DFT results

The (001) surface plane of Mo2MnF12 (space group P-1) (top layer F, then F and F) was studied in r2SCAN+U+rVV10, where its atom-projected moment m of the Mo atoms closest to the surface equals 0.50 Bohr magnetons and its atom-projected moment m of the Mn atoms closest to the surface equals 4.22 Bohr magnetons. The (100) surface of La (space group Im-3m) (ending in La over La) was studied in r²SCAN, where its atom-projected moment m of the La atoms closest to the surface equals 0.45 Bohr magnetons. Within r²SCAN, the (100) surface plane of Cu4O3 (space group I4_1/amd) (top layer half a layer of Cu, then Cu2O3) is found to have an atom-projected moment m of the Cu atoms closest to the surface of 0.06 Bohr magnetons. The (130) surface plane of MnRb2Te2 (space group Ibam) (top layer Rb, then half a layer of Te and RbTe) was studied in r2SCAN+rVV10, where its atom-projected moment m of the Mn atoms closest to the surface equals 4.30 Bohr magnetons. Within r²SCAN, the (0001) surface plane of D019 Co3W (space group P6_3/mmc) (top layer Co3W, then Co3W) is found to have an atom-projected moment m of the Co atoms closest to the surface of 1.42 Bohr magnetons. Within r²SCAN, the (100) surface plane of L10 IrMn (top layer half a layer of Mn, then Ir) is found to have an atom-projected moment m of the Mn atoms closest to the surface of 3.97 Bohr magnetons. The (010) surface plane of Al2Mn3Si3 (space group P-1) (top layer Si, then MnAl2) was studied in r²SCAN, where its atom-projected moment m of the Mn atoms closest to the surface equals 2.25 Bohr magnetons. The (11-20) surface plane of FeMnLa3S7 (space group P6_3) (top layer La, then LaS2) was studied in r²SCAN, where its atom-projected moment m of the Fe atoms closest to the surface equals 3.53 Bohr magnetons and its atom-projected moment m of the Mn atoms closest to the surface equals 4.20 Bohr magnetons. The (201) surface plane of VCa2O4 (space group Pbam) (top layer Ca, then O) was studied in r2SCAN+U, where its atom-projected moment m of the V atoms closest to the surface equals 0.75 Bohr magnetons. The (210) surface plane of cubic strontium ferrate(IV) (top layer half a layer of SrO, then FeO2) was studied in r²SCAN, where its atom-projected moment m of the Fe atoms closest to the surface equals 2.99 Bohr magnetons. The (001) surface plane of C10H8CoN2S2 (space group C2/c) (top layer H (out of CHS), then H, C, CS (out of CHS) and C) was studied in r2SCAN+rVV10, where its atom-projected moment m of the Co atoms closest to the surface equals 2.27 Bohr magnetons. Within r2SCAN+rVV10, the (10-2) surface plane of monoclinic MnSb2S4 (top layer S, then S, S and Sb) is found to have an atom-projected moment m of the Mn atoms closest to the surface of 4.25 Bohr magnetons.